Compound & System & Method & Remark & Hf 4f7/2 binding energy (referenced to the vacuum level of the adsorbate-free surface, calibrated to one measured line) [eV] \\
\hline
bare monoclinic HfO2(001) & surface Hf atom (bonded to 6 O and H; 1.2 Å below the adsorbate-free surface's top heavy atom) beside intact adsorbed Si2H6, coverage 0.95 per nm² & HSE06 ΔSCF on r2SCAN+rVV10 geometries & its lab check passed, but had no case like this; the surface is metastable, as it has a lower form; its calibration, in a metal, may not carry over; at best metastable, as a reacted form is lower; a bond of the surface opens; less sure for a transition metal in a compound & 22.11 \\